Simulation summary

- SiH₂Cl₂ on Co/Si-terminated CoSi(100) with 3.2 Me-amd nm⁻² preadsorbed, 1.56 nm² cell, Me-amd: N,N'-dimethylacetamidinate: optB88-vdW//rev-vdW-DF2 (remark: the same calculation in rev-vdW-DF2 missed its lab check on clean surfaces; it may split as it lands; an adsorbed state may be short-lived; the layer has a lower arrangement that the search missed; the clean surface's cell may differ in width; it binds differently on the clean surface) change in E_ads with respect to the pristine surface (positive = less strongly bound) 1.01 eV
- SiH₃CH₃ adsorbed on Ni/Si-terminated NiSi(111) precovered with 1.9 ethylcyclopentadienyl groups per square nanometre, 1.54 nm² surface supercell: rev-vdW-DF2 shortest adsorbate-to-substrate Si–Ni bond distance 2.39 Å, shortest adsorbate-to-substrate H–Ni bond distance 1.51 Å, r(C–H) within the adsorbate 1.10 Å, r(C–Si) within the adsorbate 1.90 Å, longest Si-H bond length in the adsorbate 1.81 Å
- single Ag atom adsorbed on the Ir(111) surface at a biaxial tensile strain of 3%: transition-state theory on PBEsol with r2SCAN+rVV10's prefactor (remark: not checked against measurements) surface-diffusion hop rate per path, lowest-barrier direction, 25 °C 9.1e+09 s⁻¹, surface-diffusion hop rate per path, lowest-barrier direction, 100 °C 2.5e+10 s⁻¹
- trinickel silicide (Ni₃Si) (#221), Hf dissolved, chemical-potential range limited by precipitation of the pure elements or by vacancies forming spontaneously, without other compounds as competing phases: optB86b-vdW on r2SCAN geometries (remark: the same calculation in r2SCAN missed its lab check; this route is in doubt) Q (V_Ni mechanism, equilibrium, Ni-rich, from the most stable site) 4.26 eV, activation energy for Ni-vacancy-mediated diffusion at equilibrium under Si-rich conditions, referenced to the most stable site 1.57 eV
- SnO₂ in non-crystalline form, reaction Sn-O + NH3 → Sn-NH2 + H-O of one molecule with one Sn-O bond, final state, r(Sn–O) = 2.04 Å before reaction, one bond chosen for a low product energy, attacked SnO_6, leaving OSn_2, angle to the bond 141°: r2SCAN+rVV10 (remark: a learned potential made the glass; other bonds change too) separation between the Sn under attack and the departing O 4.02 Å, Sn–N_mol distance at the attacked Sn 2.16 Å, interatomic distance between the reacting molecule's N and the migrating H 2.75 Å, O(leaving)–H(transferred) distance 1.01 Å
- Al3Sc (Pm-3m), Os on Sc's site: DFT-r2SCAN (remark: not checked against measurements) solution energy of Os relative to bulk Os and bulk Sc 2.36 eV
- Ga vacancy near the interface of a SiO₂ layer on a GaN(11̄00) substrate, 6.2-Å depth into GaN relative to interface 2, bonded to 4 N atoms: DFT-HSE06 (remark: one site in one model; shallow levels aren't counted; the defect moves or rebonds away from this site) equilibrium charge state with EF = E_VBM of GaN 3 e, favored charge state under n-type-limit conditions, EF = EC of GaN -3 e
- bare β-Ga2O3(010), surface Ga atom (bonded to 4 O; 0.7 Å below the adsorbate-free surface's top heavy atom) beside intact adsorbed MoF6, coverage 0.73 per nm²: r2SCAN+rVV10 (remark: the surface is metastable, as it has a lower form; partly dissociated, with a bond stretched by over 18%; at best metastable, as a reacted form is lower; a bond of the surface opens) shortest Ga–O bond length 1.80 Å, distance from Ga to its farthest bonded O neighbor 2.09 Å
- interstitial H near the interface of HfO2 on GaN(0001), 4.6 Å into the amorphous HfO2 from interface 2, the N face, (000-1), of GaN against HfO2, bonded to 1 O at charge +1, bonded to 3 Hf at charge -1: HISS (remark: one site in one model; the H stays a proton, with its electrons on the stack's own atoms; not converged with the cell's size; the same calculation in HSE06 missed its lab check) spacing of the (q/q−1) and (q+1/q) charge transition levels, U_eff = ε(q/q−1) − ε(q+1/q), at q = 0 -2.09 eV
- transition state 3 in the aqueous-phase Si–O scission of the SiO₂ model cluster Si(OH)F₂-OSiH₃ by H₃PO₄, no further explicit waters, etchant at 1 mol/L, associative path; at this point: Si-O breaks: ωB97M-V/SMD//B3LYP-D4 Wiberg index of the scissile Si–O bond to the leaving group 0.25, IAO partial charge of the central Si 2.02 e, IAO atomic charge on the departing O atom -0.86 e
- a shorted capacitor of polar (Pca21) Hf0.5Zr0.5O2 (001) between N-ended TiN(111) electrodes, 8 cation planes thick, ordered alloy, rock-salt TiN strained to fit the film, abrupt single-domain model, polarization counted from cubic fluorite, with 1 O removed for each outermost cation at its top interface, polarized away from the top interface: r2SCAN+rVV10 (remark: not checked against measurements; an electrode reconstructed in the reference capacitor) ΔΦBn (top interface, vs. stoichiometric interface) -0.49 eV
- HfZrO4 (Pc), Sc on Hf's site next to a vacancy of O, polar orthorhombic phase, Hf and Zr in alternate (001) planes, charge +2, spin 1/2, on the O site with 2 Hf and 1 Zr at a mean 2.11 Å, about C1 symmetry, nucleus: Hf with 7 O at 2.06 to 2.26 Å, 3.16 Å from the atom with the most spin: PBEsol on HSE06 geometries (remark: the isotropic part lacks core polarization) isotropic hyperfine coupling constant of ¹⁷⁷Hf -2.08 MHz, axial part (A∥ − A_iso)/2 of the ¹⁷⁷Hf hyperfine tensor 0.50 MHz
- amorphous In-Ga-Zn-O (In:Ga:Zn = 3:1:1), O atom (neighbours Ga at 1.93 Å (which has 5 O), In at 2.07 Å (6 O), In at 2.19 Å (6 O)), defect-free, melt-quenched sample 7: HSE06 ΔSCF on r2SCAN geometries (remark: not checked against measurements; a learned potential made the glass) O 1s BE shift vs. mean O BE of the defect-free film -0.72 eV
- amorphous In-Ga-Zn-O (In:Ga:Zn = 1:4:1), O atom (bonded to 1 In, 1 Ga and 1 Zn; 3.35 Å from the defect) at an O vacancy (charge +2; the missing O was bonded to 1 In, 1 Ga and 1 Zn; nearest metals Ga at 2.4 Å, Zn at 2.6 Å, In at 2.6 Å, Ga at 2.8 Å and Ga at 2.9 Å): DFT-r2SCAN (remark: such values missed their lab check; a learned potential made the glass) ¹⁷O C_Q 5.53 MHz, quadrupolar asymmetry 0.26
- reaction SiH3CH3* → SiH2CH3* + H* on Si-terminated IrSi(011) (axes b < a < c) precovered with 8.9 CH3 per nm², 1.57 nm² surface supercell: r2SCAN+rVV10//rev-vdW-DF2 (remark: the same calculation in rev-vdW-DF2 missed its lab check on clean surfaces' barriers; the layer rearranges into a lower form than its reference; the layer has a lower arrangement that the search missed; counts from the reactant's rearranged layer; the top may be too high, as its layer is in a higher form than the reactant's) activation energy from the adsorbed reactant 1.99 eV
- hydroxylated monoclinic HfO₂(001) surface bearing 7.6 bridging OH per nm², reaction O-H* + O-InMe2* → (O)2InMe* + CH4 (later ligand exchange; following O-H* + InMe3 → O-InMe2* + CH4; the grafted In is bonded to two O of the surface), 1.06 nm² surface cell: r2SCAN+rVV10 ZPE correction to the forward activation energy -0.15 eV, ZPE change from reactants to separated products -0.04 eV